First-principles data

lithium-doped CuGaSe₂ with a dopant concentration of 10^19 cm⁻³, grown at 950 °C with anion and copper shares of 1 and 1 respectively
functional: VASP (PBEsol)
supersaturation: -0.736 eV

GaSe, doped with 10^19 cm⁻³ Cd, grown at 900 °C with anion share 1
functional: HSE06 defect and phase energies in mass action
supersaturation: 0.589 eV

GaAs, doped with 10^16.6 cm⁻³ Zn, grown at 600 °C with anion share 0.5 and 10^−1 bar of hydrogen, annealed at 450 °C
functional: HSE (33% exact exchange) defect and phase energies with PBEsol corrections in mass action
supersaturation: -1.01 eV